compound & symmetry & theory & result \\
\hline
γ-WSr3O6 & - & DFT (r2SCAN) & average volume per atom 14 Å3/atom \\
Mg2FeTaO6 & R3 & r2SCAN+U & volumetric mass density 5.98 g/cm3; energy above the convex hull of competing phases 29 meV per atom \\